{"compound": "orthorhombic tin monoselenide (100) surface", "space_group": "Pnma", "method": "r2SCAN+rVV10", "surface energy [J/m²]": 0.27}
{"compound": "NbS₄Se₂Ta₂ (001) surface", "space_group": "Cmcm", "method": "vdW-DF3-opt2", "surface energy [J/m²]": 0.21}